Computed values

Within DFT-r2SCAN, a C dangling bond (backed by three Si) with added F near the interface of SiO2 on the polar faces of 4H-SiC (model 3) (0.9 Å into the 4H-SiC from interface 2, the C face, (000-1), of 4H-SiC against SiO2) (remark: one site in one model; a lower structure may be missing; a nearby site is lower; a lower state of another sort isn't counted; includes a wider rearrangement of the stack; the same calculation in HSE06 missed its lab check) is found to have a 0/-2 trap level above the valence band edge of 4H-SiC of 2.46 eV.